Calculations on Rb2HgSnS4 (space group I-42m) with r2SCAN yield a total magnetic moment per atom of 0.00 Bohr magnetons per atom.